Calculations on a Zn atom (bonded to 4 O at 1.92 to 2.07 Å) in amorphous In-Zn oxide (In:Zn = 1:5) (defect-free, quenched sample 3) with r²SCAN with semicore states (remark: such values missed their lab check; a learned potential made the glass) yield a zinc-67 quadrupolar coupling C_Q of 22.7 MHz.
With r2SCAN, we obtain for a freestanding [110]-oriented nanowire, 1.67 nm in diameter, of rhodium in Fm-3m (longitudinal transport at 300 K, 43 atoms per period, from projections onto atom-centered spheres) (remark: magnetic here, unlike the bulk, perhaps spuriously; functionals differ widely on its moments) a fraction of the ballistic conductance carried by undercoordinated atoms of 49.0 %.
With r²SCAN ΔSCF on r²SCAN+rVV10 geometries, we obtain for a Cl atom (bonded to Mo, and to Si and Co of the surface) of intact adsorbed MoOCl4 on bare CoSi2(111), ending in a Si-Co-Si trilayer (coverage 0.91 per nm²) (remark: not checked against measurements; partly dissociated, with a bond stretched by over 18%; at best metastable, as a reacted form is lower) a ΔBE(Cl 2p3/2) vs. Cl bonded to Mo in MoOCl4(g) (adsorbate-free surface work function Φ added) of -1.94 eV, a Cl 2p3/2 BE shift, initial-state part (adsorbate-free surface WF added, reference: Cl bonded to Mo in gas-phase MoOCl4) of 0.56 eV and a Cl 2p3/2 BE shift due to final-state effects, referenced to Cl bound to Mo in MoOCl4 vapor (WF of the adsorbate-free surface added to the BE) of -2.50 eV.
With r²SCAN+rVV10, we obtain for a free-standing (100) film of 6 cation layers cut from cubic (Fm-3m) ZrO2 (with 1 H2O taken up on each face per 26 Å² cell) (remark: not checked against measurements; the film left that phase as it relaxed, and what it became depends on the search) a slab energy in excess of the bulk crystal and free H2O at 0 K, divided by the total area of both surfaces of 0.184 J/m^2 and an energy measured from the monoclinic (P21/c) bulk and a reservoir of free H2O at 0 K of 187.5 meV per cation.